According to PBEsol, orthorhombic strontium indium oxide Sr7In3O2 (Cmmm) has a calculated band gap of 0.00 eV.
According to r2SCAN, the (102) surface plane of tetragonal barium magnesium silicide BaMg4Si3 (P4/mmm) has a work function of 3.47 eV.
According to AMSET (on HSE06's bands), ZnIn2TeS3 (P2/m) has a mobility of electrons in the photodiode of 181.0 cm²/(V s) and a mobility of holes in the photodiode of 40.8 cm²/(V s).
According to DD-r2SCANH with spin-orbit coupling, triclinic calcium lead zirconium oxide CaPbZr2O6 (P1) has an excess of the least direct gap over the band gap by DD-r2SCANH of 0.15 eV.